First-principles data

formula; space group; system; functional; result
MgHgS2; Pna21; (010) surface, 4.1 Å film; r²SCAN; computed band gap 2.7 eV
La8Ge5As; I-4; neutral As-on-Ge antisite (site 1 of 2), 28-atom cell, from the pure elements; PET-MAD-S 1.6 (machine-learned potential); formation energy -1.6 eV
Mg3Bi2; R-3c, no. 167; (0001) surface, slab thickness = 14.3 Å; r²SCAN; IP 5.3 eV
Sc4Sb3Se; Cmmm, no. 65; neutral Sb antisite on the Sc site (next to 4 Sb and 2 Se), 32-atom supercell, elemental reference states; r²SCAN; formation energy 3.6 eV
V2MoB6; P6/mmm, no. 191; -; GGA-PBEsol; "lattice parameter a 5.219 Å; unit-cell parameter c 3.055 Å"
Sc3MnNi2; P4/mmm, no. 123; (110) surface, slab thickness = 4.4 Å; MACE-MPA-0 (machine-learned potential); specific surface energy 1.1 J/m^2
BaRh2Ge2; I4/mmm; (101) surface, 11.8 Å film; r²SCAN; density of electronic states g(E) within roughly 0.2 eV on either side of the Fermi level 0.561 states/eV per atom
Y2ScGaN; P4/mmm, no. 123; -; LDA; density of electronic states g(E) within roughly 0.4 eV on either side of the Fermi level 0.448 states/eV per atom